Calculated properties

At the r2SCAN level, Mg on Si's site next to interstitial H in α-quartz SiO2 (P3221) (charge -1, C1 symmetry, atom: the defect's H, with 1 O as neighbours) shows a H···O distance to the nearest acceptor that the O–H bond points toward of 2.01 angstrom, a donor–acceptor distance d(O···O) for the closest acceptor faced by O–H of 2.64 angstrom and a donor–hydrogen–acceptor angle for O–H and the nearest acceptor it faces (O) of 120 deg.
At the ωB97M-V//r²SCAN+rVV10 level, GeCl4 adsorbed on bare α-Al2O3(0001) (coverage 0.73 per nm², intact) (remark: not checked against measurements; at best metastable, as a reacted form is lower in r2SCAN+rVV10) shows a binding energy to the surface (negative if bound) of -0.81 eV.
According to RPBE, Cu migration along the hcp Ru (11-23)[1-100] symmetric tilt GB (remark: the same calculation in r2SCAN missed its lab check) has an energy change on segregation from the lowest-energy site in bulk Ru (negative if energetically favourable) of -0.67 eV.
According to r2SCAN, an O atom (bonded to 5 Zn; 3.94 Å from the defect) at interstitial H (charge -1; as a hydroxyl; nearest metals Ga at 2.4 Å, Zn at 2.5 Å, Zn at 2.5 Å, Zn at 2.6 Å and Zn at 3.0 Å) in a-GaZnO (Ga:Zn = 1:5) (remark: not checked against measurements; a learned potential made the glass; it may ionize in a larger cell; metals trap two of the electrons, and in HSE06 such forms are almost never as stable as charge +1; includes a lasting rearrangement of the glass; without the cell's charged background, about 0.2 eV higher per unit of positive charge; with the core hole its sign may differ) has an O 1s BE shift (initial state only) vs. mean O BE of the defect-free film of -0.43 eV and an initial-state oxygen 1s core-electron binding energy minus that of the same atom without the defect of -0.07 eV.
According to RPBE on r²SCAN geometries, Hf vacancy (V_{Hf}) diffusion in hexagonal hafnium (P6_3/mmc, No. 194) (host-atom diffusion) (remark: not checked against measurements) has a migration energy for three-dimensional diffusion of 0.99 eV.
According to PBEsol on HSE06 geometries, Co_{Zn} in wurtzite zinc oxide (charge +1, spin 2, about Cs symmetry, nucleus: Zn with 4 O at 1.96 to 2.02 Å, 3.24 Å from the atom with the most spin) (remark: not a gapped ground state in this method; the isotropic part lacks core polarization) has a ⁶⁷Zn Fermi contact parameter a of 0.45 MHz and an axial component (A∥ − A_iso)/2 of the ⁶⁷Zn hyperfine tensor of 0.38 MHz.
At the HSE06 level, Cu_{i} in diamond cubic silicon (lowest-energy structure on the migration pathway) (remark: the same calculation in r2SCAN missed its lab check) shows an isotropic elastic dipole in charge state +1 with the Fermi level at the VBM (positive for lattice expansion) of 3.8 eV.
At the r²SCAN+rVV10//rev-vdW-DF2 level, the surface reaction CH3N(CH)CH_ads → CH3NCH_ads + CH_ads over Ni(111) (remark: the same calculation in rev-vdW-DF2 missed its lab check) shows a barrier height from the adsorbed reactant to the transition state of 0.71 eV.
According to r2SCAN, an O atom (neighbours Ga at 1.90 Å (which has 4 O), Ga at 1.93 Å (4 O), Ga at 1.99 Å (4 O); 2.31 Å from the defect) at an O vacancy holding one H (charge +1; as H on metal; the missing O was bonded to 3 Ga; nearest metals Ga at 1.7 Å, Ga at 2.0 Å, Ga at 2.0 Å, Ga at 2.9 Å and Ga at 3.1 Å) in am-Ga2O3 (remark: such values missed their lab check; a learned potential made the glass; the sign means little, as η is near 1) has a ¹⁷O quadrupolar coupling constant C_Q of 4.26 MHz and an electric field gradient asymmetry parameter of 0.98.
According to harmonic transition-state theory on RPBE//rev-vdW-DF2, the reaction cyclo[CH(CH3)CH2CH2CH2CH2]* → cyclo[C(CH3)CH2CH2CH2CH2]* + H* on Ir(111) (remark: the reactant is unbound in this method, so this means little) has a log10 k_fwd (s⁻¹) at 200 °C of 1.1, a log10 k_fwd (s⁻¹) at 300 °C of 3.1 and a log10 k_fwd (s⁻¹) at 400 °C of 4.5.
According to PBE0-D3(BJ)//ωB97X-D3(BJ), the gas-phase dissociation InMe2(NC4H8) → InMe2 + NC4H8 (ligand: pyrrolidino) (remark: not checked against measurements) has a bond cleavage energy at 0 K of 2.48 eV.
At the DD-r²SCAN level, Ru_{In} in cubic indium oxide (minimum-energy configuration at every charge state) (remark: the supercell may bias an open shell's anisotropy; not checked against measurements) shows a lowest principal value of the elastic dipole tensor for q = +2, E_F = E_VBM (positive = expansive) of -6.4 eV, a middle eigenvalue of the elastic dipole tensor, charge state +2, E_F at the valence band maximum (positive for lattice expansion) of -6.4 eV and a largest principal value of the elastic dipole tensor in charge state +2 with the Fermi level at the VBM (positive for lattice expansion) of -1.9 eV.